Computed values

amorphous InGaZnO4 with 6.9 OH per nm², In atom (bonded to 3 C, and to O of the surface) of intact adsorbed (3-dimethylaminopropyl)dimethylindium, coverage 0.86 per nm² by HSE06 ΔSCF on r2SCAN+rVV10 geometries (remark: not checked against measurements; one small patch, and a learned potential made the glass; the surface is metastable, as it has a lower form; partly dissociated, with a bond stretched by over 18%; a bond of the surface opens) => core-level In 3d5/2 binding-energy shift (relative to In bonded to 3 C and N in gaseous InMe2(dmp)) -0.58 eV